Within harmonic transition-state theory on r²SCAN+rVV10//rev-vdW-DF2, Al(CH$_3$)_ads → Al_ads + CH$_3$_ads on Al/Ru-terminated RuAl(110) (remark: the same calculation in rev-vdW-DF2 missed its lab check on barriers; the slab's lower magnetic state isn't used) is found to have a log10 of the forward rate constant in s⁻¹ at 200 °C of 1.7, a log10 of the forward rate constant in s⁻¹ at 300 °C of 3.4, a log10 of the forward rate constant in s⁻¹ at 400 °C of 4.7 and a log₁₀(k_−1/s⁻¹), reverse step, per site with θ = 1 for each reacting adsorbate, T = 300 °C of 7.3.